Simulation summary

Within DFT-r2SCAN, amorphous Cu₅₀Zr₅₀ with one added Zr atom (starting positions at the largest voids, after relaxation, mean over sites) (remark: this method missed its lab check; a learned potential made the glass; single hops understate the barrier to diffusion) is found to have a barrier of the easiest single hop of 1.23 eV. the gas-phase dissociative ionization e⁻ + Y(SMe)3 → Y(SMe)2 + SMe⁺ (rearranged) + 2 e⁻ was studied in CCSD(T)//ωB97X-D3(BJ) (remark: not checked against measurements), where its thermochemical threshold energy at 0 K equals 11.75 eV. Substitutional rhenium on the aluminum site in In₃AlAs₄ (space group #215) (ordered structure, atoms exchanged with the bulk elements) was studied in DFT-HSE06 (remark: a hybrid suits this metal reservoir poorly; not checked against measurements), where its formation energy with Fermi level in mid gap equals 3.55 eV, its most stable charge with Fermi level in mid gap equals 1 e, its formation energy with Fermi level at valence band top (charge +2) equals 2.82 eV, its formation energy with Fermi level at valence band top (charge +1) equals 3.03 eV and its formation energy with Fermi level at valence band top (charge 0) equals 3.57 eV. Within HISS, substitutional sodium on the calcium site in α-CaF₂ (net spin moment: 1 μB for charge 0, 0 μB for charge -1) is found to have a mass-weighted displacement ΔQ between the charge states (0/-1) of 4.29 amu^½ Å and a largest displacement of an atom between the charge states (0/-1) of 0.47 Å. Within r2SCAN ΔSCF, S on O's site next to interstitial Li in β-Ga2O3 (space group C2/m) (charge +1, on the O site with 3 Ga at 1.84 to 1.94 Å, atom: Li with 4 O at 1.77 to 2.18 Å and 3 Ga at 2.29 to 2.61 Å, part of the defect) (remark: such values missed their lab check, which had only other elements) is found to have a core-level Li 1s binding-energy shift (relative to Li on Ga's site at charge -2) of 2.17 eV, an initial-state part of the Li 1s shift (relative to Li on Ga's site at charge -2) of 2.65 eV and a final-state (screening) part of the Li 1s shift (relative to Li on Ga's site at charge -2) of -0.48 eV. Within RPBE, a single Ag_ad on W(110) + 0.5 ML O (2×1 adlayer in 3-fold hollows) (before reaction with the surface) (remark: the same calculation in r2SCAN+rVV10 missed its lab check) is found to have a binding energy against the free atom (positive if bound) of 1.62 eV. charge-compensated Lu-doped HfO₂, space group Pbcn (No. 60), 6.25% cation-site doping, 1.56% of O sites vacant (coherent with the (001) plane of the polar phase at -2% biaxial strain, in its own most stable orientation, one SQS supercell (Hf₃₀Lu₂O₆₃)) was studied in r2SCAN+rVV10, where its effective coordination number of Lu equals 5.4, its mean bond length of Lu equals 2.180 Å, its effective coordination number of Hf equals 5.7, its mean bond length of Hf equals 2.073 Å, its effective coordination number of O equals 2.9 and its mean bond length of O equals 2.078 Å. Within DFT-r2SCAN, interstitial-type O defect near the interface of an orthorhombic Hf₀.₅Zr₀.₅O₂(100) layer on non-crystalline SiO₂ (1.6 Å into the orthorhombic Hf0.5Zr0.5O2 from interface 2, bonded to 2 Hf + 1 O + 1 Zr at charge +2, bonded to 1 Hf + 2 Zr at charge -2, Fermi level at the VBM of orthorhombic Hf0.5Zr0.5O2, against O2 molecules) (remark: one site in one model; its depth differs with its charge; not checked against measurements) is found to have a formation energy (charge +2) of 0.68 eV. Within TASK, an O vacancy near the interface of amorphous ZrO2 on amorphous Al2O3 (0.1 Å into the amorphous Al2O3 from interface 1) (remark: one site in one model; the defect moves or rebonds away from this site; a lower structure may be missing; the same calculation in HSE06 missed its lab check) is found to have a transition level above valence band of amorphous ZrO2 (+2/+1) of 4.01 eV. Within DFT-r2SCAN, a Ga atom (bonded to 4 O; 3.56 Å from the defect) at an O vacancy (charge +2; the missing O was bonded to 1 In, 1 Ga and 1 Zn; nearest metals Ga at 2.4 Å, In at 2.5 Å, Zn at 2.6 Å, Ga at 2.8 Å and Zn at 3.3 Å) in low-density non-crystalline InGaZnO₄ (mass density 5.24 g/cm³) (remark: not checked against measurements; a learned potential made the glass; without the cell's charged background, about 0.2 eV higher per unit of positive charge; with the core hole its sign may differ) is found to have an initial-state Ga 1s binding-energy shift (relative to its element's mean in the defect-free film) of 0.22 eV and an initial-state Ga 1s binding-energy shift (relative to the same atom without the defect) of 0.12 eV. Within B3LYP-D4/C-PCM, the second transition state in the aqueous cleavage of the Si-H bond of SiH2(GeH3)-H (a cluster model of SiGe) by HF2⁻ with NH4⁺ (3 further explicit waters, etchant at 1 mol/L, its parts already together, associative path; at this point: Si-H breaks and H transfer) is found to have a Si-H distance (bond to the leaving group) of 1.831 Å and a magnitude of the imaginary frequency of 513 cm-1. Within HSE06//r2SCAN+rVV10, α-quartz SiO₂(0001) with 9.7 geminal silanols per nm², after replacing 9.7 OH per nm² by Cl (in-plane supercell area: 1.44 nm2) (remark: a rebuilt layer, which a real surface needn't reach) is found to have a shift of the vacuum level from the unmodified surface (against the potential deep in the slab) of 0.45 eV. The reaction Ge-O + HCl → Ge-Cl + H-O of one molecule with one Ge-O bond in GeO₂ in the amorphous state (once the molecule has reacted with one 1.75 Å bond between the attacked Ge (bonded to 4 O) and the leaving O (bonded to 2 Ge, bond angle 119°), selected for its low transition state) was studied in r2SCAN+rVV10 (remark: a learned potential made the glass), where its distance from the attacked Ge to the leaving O equals 2.84 Å, its distance from the attacked Ge to the molecule's Cl equals 2.13 Å, its distance from the molecule's Cl to the transferred H equals 3.40 Å and its distance from the leaving O to the transferred H equals 0.98 Å. a single C atom inserted into amorphous Ta₅₀Si₂₀N₃₀ (in one cell, at the highest saddle of the easiest endless path, with nearby atoms Si 1.91, Ta 2.11, Ta 2.15, Ta 2.33, Ta 2.53 Å away, without zero-point energy) was studied in DFT-r2SCAN (remark: not checked against measurements; a cell of the glass isn't fully settled; the settled glass's own saddles weren't calculated, which makes the barrier unsure; a most stable site has a host atom moved to another place, and a lower one may have been missed; for H in metallic glasses such barriers are mostly above the measured ones; a learned potential made the glass), where its activation energy of diffusion equals 2.98 eV. Within HISS, the tantalum interstitial in wurtzite GaN (space group #186) (net spin moment: 1 μB for charge +2, 0 μB for charge +1, metastable defect configuration for charge +1) (remark: the same atoms are lower as another defect; a lower electronic state was found; such values missed their lab check) is found to have a relaxation energy (charge +2, from the geometry of charge +1) of 0.68 eV and a relaxation energy (charge +1, from the geometry of charge +2) of 0.81 eV. monolayer MgBr₂ sliding on monolayer SnSe₂ from the antiparallel AbC AcB to the antiparallel AbC BaC configuration (stacking listed bottom to top, anions in uppercase, layers strained to a common in-plane lattice constant) was studied in DFT (LDA) (remark: not checked against measurements), where its peak interlayer shear stress (out of AbC AcB stacking) equals 244 MPa. Within binary-encounter-Bethe (BEB) theory on G0W0 levels//ωB97X-D3(BJ), gaseous GeHI2 (name: diiodogermyl radical) (remark: not checked against measurements) is found to have an electron energy at the peak of the ionization cross section of 52 eV. Within DFT-HSE06, C14 YOs2 (space group P63/mmc) (remark: not checked against measurements; the lattice has imaginary phonons at 295 K in one or more functionals; this method has a lower state, which isn't used) is found to have a ballistic conductance per area (across the (0001) plane) of 0.674 ×10¹⁵ S/m², a ballistic conductance per area (across the (10-10) plane) of 0.531 ×10¹⁵ S/m², a ballistic conductance per area (across the (11-20) plane) of 0.541 ×10¹⁵ S/m², a ballistic conductance per area (across the (10-11) plane) of 0.611 ×10¹⁵ S/m² and a ballistic conductance per area (mean over all planes) of 0.617 ×10¹⁵ S/m². Intact adsorbed SiH2 on OH/H-terminated Si(100)-(2×1) (one of each per dimer, all OH on the same side of the dimer row) (surface concentration Γ = 0.85 nm⁻²) was studied in r2SCAN on r2SCAN+rVV10 geometries (remark: the surface is metastable, as it has a lower form; at best metastable, as a reacted form is lower), where its shift of the vacuum level by the adsorbate (relative to the adsorbate-free surface) equals 0.53 eV. a shorted capacitor of wurtzite Al0.86B0.14N (0001) between Ti(0001) electrodes (8 cation planes thick, ordered alloy with zigzag chains of the rarer cation, hcp Ti strained to fit the film, single domain) was studied in r2SCAN+rVV10 (remark: not checked against measurements), where its mean out-of-plane polar cation-anion offset in the bulk equals 0.56 Å. An I atom (bonded to Hf of the surface; accepting an H bond from O) of reacted HI (split into I (on Hf) and H (on O)) on clean (1̄11) face of HfO₂ in the monoclinic phase (surface concentration Γ = 0.76 nm⁻²) was studied in r2SCAN ΔSCF on r2SCAN+rVV10 geometries (remark: not checked against measurements; other products may be lower), where its core-level I 3d5/2 binding-energy shift (relative to I bonded to H in gaseous HI) equals -3.42 eV, its initial-state part of the I 3d5/2 shift (relative to I bonded to H in gaseous HI) equals -1.21 eV and its final-state (screening) part of the I 3d5/2 shift (relative to I bonded to H in gaseous HI) equals -2.21 eV. An N atom (bonded to 2 C and Hf, and to Si of the surface) of intact adsorbed HfCp(NMe2)3 on bare (010) surface of NiSi (space group Pnma, b < a and b < c) (surface concentration Γ = 0.44 nm⁻²) was studied in r2SCAN ΔSCF on r2SCAN+rVV10 geometries (remark: not checked against measurements; the thin slab distorts; the surface is metastable, as it has a lower form), where its core-level N 1s binding-energy shift (relative to N bonded to 2 C and Hf in gaseous HfCp(NMe2)3, a mean over 3 such atoms, after adding the adsorbate-free surface's work function) equals 1.43 eV, its initial-state part of the N 1s shift (relative to N bonded to 2 C and Hf in gaseous HfCp(NMe2)3, a mean over 3 such atoms, after adding the adsorbate-free surface's work function) equals 3.46 eV and its final-state (screening) part of the N 1s shift (relative to N bonded to 2 C and Hf in gaseous HfCp(NMe2)3, a mean over 3 such atoms, after adding the adsorbate-free surface's work function) equals -2.03 eV. Within DFT-r2SCAN, an O atom (bonded to 3 In; 3.01 Å from the defect) at interstitial H (charge +1; as a hydroxyl; nearest metals In at 2.6 Å, In at 2.6 Å, Zn at 2.7 Å, In at 2.8 Å and In at 3.3 Å) in non-crystalline In–Ga–Zn oxide with [In]:[Ga]:[Zn] = 10:1:1 (remark: such values missed their lab check; a learned potential made the glass) is found to have a quadrupole coupling C_Q of ¹⁷O of 5.06 MHz and a field-gradient asymmetry η of 0.69. Within optB88-vdW//rev-vdW-DF2, CHCCHCHC(ads) → CCHCHC(ads) + CH(ads) on Pt(111) (remark: not checked against measurements) is found to have a reaction energy (each species adsorbed separately) of -0.18 eV.